First-principles data

Compound; Space group; Theory; Remark; Result; expt.
CeO6PtRa2; No. 225; r2SCAN; -; "field gradient Vzz (Ra) 0.00 ×10²¹ V/m²; field gradient Vzz (Ce) 0.00 ×10²¹ V/m²; field gradient Vzz (Pt) 0.00 ×10²¹ V/m²; field gradient Vzz (O) 10.5 ×10²¹ V/m²; field gradient's asymmetry (O) 0.00; quadrupole coupling size (O) 6.48 MHz"; -
CoMgScY; No. 99; r2SCAN; -; "site moments (Y) -0.10 μB; site moments (Sc) -0.16 μB; site moments (Mg) 0.06 μB; site moments (Co) 1.53 μB"; -
AgAl(SeO4)2; C2/m; r2SCAN; -; "gap slope with pressure 16.8 meV/GPa; theoretical gap slope with log volume -0.62 eV; hydrostatic bulk modulus 36.6 GPa"; -
Ca2F2O2; No. 12; HSE06; -; theoretical band gap 5.81 eV; -
Eu2CmTaO6; P21/c; r2SCAN; -; "other spins edge below the valence band top 2.54 eV; other spins edge above the conduction band bottom 0.31 eV"; -
La2Rh4Si3Ti; No. 115; r2SCAN; -; "plasma frequency 2.97 eV; rms Fermi velocity 3.47 ×10⁵ m/s; resistivity times mean free path 20.2 ×10⁻¹⁶ Ω m²; lowest plasma frequency 1.79 eV; highest plasma frequency 3.41 eV; resistivity times mean free path along best axis 15.4 ×10⁻¹⁶ Ω m²"; -
CsCoCl3·2H2O; No. 54; r2SCAN+U; -; formation energy -1.33 eV per atom; -
Ba3Mn2NbO9; No. 12; r2SCAN+U; -; net magnetic moment 0.00 μB per atom; -
CaNiSn; No. 129; r2SCAN; -; "nearest neighbours (Ni–Sn) 2.58 Å; nearest neighbours (Ca–Ni) 3.06 Å"; -
Mo2Na3O6Tb; No. 12; HSE06; 4f moments left out; sizes of the largest moments within atomic spheres (Mo) 1.72 μB; -
Ni2Rh3W; No. 65; r2SCAN; -; "interband ε2 (3 eV) 27; interband ε2 (5 eV) 7.4"; -
La3PaRb3Se8; No. 166; r2SCAN+rVV10; -; "elastic constant (C11) 67.6 GPa; elastic constant (C12) 20.1 GPa; elastic constant (C13) 17.7 GPa; elastic constant (C33) 43.2 GPa; elastic constant (C44) 16.7 GPa; elastic constant (C14) -6.2 GPa"; -
NbPdV; No. 2; r2SCAN; -; "electrons per atom (filled shells, Nb 4d) 4.3; band centre from the Fermi level (filled shells, Nb 4d) -2.08 eV; electrons per atom (filled shells, V 3d) 3.9; band centre from the Fermi level (filled shells, V 3d) -1.45 eV; electrons per atom (filled shells, Pd 4d) 9.2; band centre from the Fermi level (filled shells, Pd 4d) -3.56 eV"; -
InLi3O8P2; No. 12; r2SCAN shifted to the HSE06 gap; -; "refractive index at long wavelengths 1.67; electronic permittivity 2.78; refractive index at 589 nm 1.68; birefringence at long wavelengths 0.025; birefringence at 589 nm 0.027; Abbe number 71"; -
Ga2Ru3Ti; No. 123; r2SCAN; -; formation energy -0.55 eV per atom; -
Al4Ga3Zn; No. 53; r2SCAN; -; "states at the Fermi level per eV per atom of its element (Zn 3d) 0.016; states at the Fermi level per eV per atom of its element (Ga 4s) 0.13; states at the Fermi level per eV per atom of its element (Ga 4p) 0.24; states at the Fermi level per eV per atom of its element (Al 3p) 0.22"; -
AgCdF6; P-1; r2SCAN; -; "electron density of states mass 9.1 m_e; effective density of conduction states at 300 K 6.9e+20 per cm³; distance to the next conduction band of its spin 0.20 eV; hole mass 4.5 m_e; hole density of states mass 4.2 m_e; effective density of valence states at 300 K 2.1e+20 per cm³"; -
BCo6Zr2; No. 225; r2SCAN; -; net magnetic moment 0.32 μB per atom; -
Ag3GeP7; No. 11; r2SCAN; -; "shear modulus 37.2 GPa; Young's modulus 95.8 GPa; Poisson ratio 0.29; density 4.82 g/cm³; hydrostatic bulk modulus 75.6 GPa; universal anisotropy index 1.2"; -
C22H10N8PtS8; P-1; r2SCAN+rVV10; -; "electrons per atom (filled shells, H 1s) 0.7; band centre from the valence band top (filled shells, H 1s) -6.50 eV; electrons per atom (filled shells, S 3p) 3.7; band centre from the valence band top (filled shells, S 3p) -4.46 eV"; -
KAg2SbSe4; I-42m; r2SCAN+rVV10; -; "electrons per atom (filled shells, Sb 5p) 2.6; electrons per atom (filled shells, Se 4p) 4.7; band centre from the valence band top (filled shells, Se 4p) -3.13 eV"; -
Cr3NiP2; No. 26; r2SCAN; -; "magnetisation 0.22 T; spin polarisation at Fermi level 30 %"; -
CrRh3Se4; No. 215; r2SCAN; -; "plasma frequency 1.82 eV; rms Fermi velocity 2.61 ×10⁵ m/s; resistivity times mean free path 41.2 ×10⁻¹⁶ Ω m²"; -
FGT; No. 194; r2SCAN+rVV10; -; "shear modulus 23.1 GPa; Young's modulus 60.3 GPa; Poisson ratio 0.31; density 7.05 g/cm³; hydrostatic bulk modulus 40.2 GPa; universal anisotropy index 2.7"; density = 7.3 g/cm³ (hexagonal, calculated from X-ray cell)
CsFeH3CP2O10; No. 14; r2SCAN+U+rVV10; -; mean spins with what they induce (Fe) 5 μB; -
AuCa2Ga3Pd4; No. 115; r2SCAN; -; volume 18.9 Å³ per atom; -
Ag3GaSn4Sr2; No. 115; r2SCAN; -; "mean Bader basin volume (Sr) 20.8 Å³; mean Bader basin volume (Ag) 24.8 Å³; mean Bader basin volume (Ga) 21.9 Å³; mean Bader basin volume (Sn) 28.9 Å³"; -
CaBiRuO6; P-31c; r2SCAN; -; "nearest neighbours (Ru–O) 1.94 Å; nearest neighbours (Bi–O) 2.13 Å; nearest neighbours (Ca–O) 2.39 Å"; -
KLiHg2Br6; R-3; r2SCAN+rVV10 shifted to the HSE06 gap; -; "refractive index at long wavelengths 1.92; electronic permittivity 3.67; refractive index at 589 nm 1.99; birefringence at long wavelengths 0.290; birefringence at 589 nm 0.351; Abbe number 15"; -
CaMg3N6Ta2; No. 12; r2SCAN; -; formation energy -1.28 eV per atom; -
I3S24Sb; No. 160; r2SCAN+rVV10; -; "energy above hull 3 meV/atom; cohesive energy 2.94 eV/atom; density 2.74 g/cm³; formation energy with spin-orbit coupling -0.048 eV/atom"; -
K4CdV5O15Cl; P4; r2SCAN; -; "field gradient Vzz (K) -1.96 ×10²¹ V/m²; field gradient's asymmetry (K) 0.24; quadrupole coupling size (K) 2.85 MHz; highest NQR line (K) 1.44 MHz; field gradient Vzz (Cd) 7.05 ×10²¹ V/m²; field gradient's asymmetry (Cd) 0.00"; -